Calculated properties

A B atom (in B2H6; bonded to 3 H, and to O of the surface) of reacted B2H6 (rearranged) on hydroxylated (001) surface of monoclinic HfO2 with 7.6 bridging OH groups per nm² (coverage 0.95 per nm²) was studied in r2SCAN ΔSCF on r2SCAN+rVV10 geometries (remark: its lab check passed, but had no case like this; other products may be lower), where its B 1s core ionization energy (relative to the vacuum level of the surface with no adsorbate, calibrated using one experimental peak) equals 194.94 eV.

Within RPBE ΔSCF on r2SCAN+rVV10 geometries, a B atom (in B2H3; bonded to 2 H and B, and to 2 Pt of the surface; one of 2 alike) of reacted B2H6 (split into B2H3 (on Pt) and 3 × H (on Pt)) on bare (111)-oriented platinum surface (coverage 0.94 per nm²) (remark: its lab check passed, but had no case like this; other products may be lower) is found to have a B 1s BE (vs. E_F, one-point calibration to experiment) of 189.17 eV.

Within r2SCAN ΔSCF on r2SCAN+rVV10 geometries, a B atom (bonded to 3 Cl, and to O of the surface) of intact adsorbed BCl3 on hydroxylated MgO(111) (13.1 bridging OH/nm²) (coverage 1.09 per nm²) (remark: its lab check passed, but had no case like this; a bond of the surface opens) is found to have a B 1s core ionization energy (relative to the vacuum level of the surface with no adsorbate, calibrated using one experimental peak) of 195.39 eV.

A B atom (in B2H6; bonded to 4 H) of reacted B2H6 (rearranged) on fluorinated wurtzite ZnO(10-10) (F coverage 11.9 nm⁻²) (coverage 0.75 per nm²) was studied in HSE06 ΔSCF on r2SCAN+rVV10 geometries (remark: its lab check passed, but had no case like this; the surface is metastable, as it has a lower form; other products may be lower), where its B 1s core ionization energy (relative to the vacuum level of the surface with no adsorbate, calibrated using one experimental peak) equals 194.84 eV.